[r²SCAN+rVV10] Co2NS4 (Pca21, orthorhombic): calculated bandgap energy = 0.00 eV
[DFT-r2SCAN] RbCrGeSe2S2 (R3, rhombohedral): V/N = 28.8 Å³/atom
[DFT-r2SCAN] Ba2SrGe2O7 (I4/mmm): V/N = 13.2 Å³/atom
[r²SCAN+rVV10] Ba5Ca3Te8 (R-3m): V/N = 38.9 Å³/atom
[r²SCAN+rVV10] Ag2MgSnO4 (C2/c, monoclinic): formation energy = -1.59 eV per atom
[r²SCAN+rVV10] K4Na4Tl3InAl4F24 (P-42m, tetragonal): formation energy = -3.25 eV per atom
[DFT-r2SCAN] La16TbIr15O48(101) (P1, triclinic) (remark: may be polar): specific surface energy = 1.34 J m-2
[HSE06 with spin-orbit coupling where it matters, at 300 K] SrAl2Te4 (P4/nbm), carriers: holes: m*_DOS,h (HSE06) = 0.77 m_e